[transition-state theory on rev-vdW-DF2//r2SCAN+rVV10 (no better than guessing on published processes)] Mo(110) (clean) vs. a-SiO2 (4.1 OH nm⁻²), initial uptake of trichloro(cyclopentadienyl)hafnium with no inhibitor, precursor at 10 Pa (remark: this method missed its lab check on sticking probabilities; first steps on ideal surfaces, not a film's selectivity; one patch of a glass that a learned potential made; the slab has a lower form; this approach missed its lab check on selectivity; uptake on Mo(110) may be too high; uptake on SiO2 may be too low): log10 of the uptake rate on Mo(110) over that on SiO2 (150 °C) = 2.3, log10 of the uptake rate on Mo(110) over that on SiO2 (250 °C) = 3.1, log10 of the uptake rate on Mo(110) over that on SiO2 (350 °C) = 3.6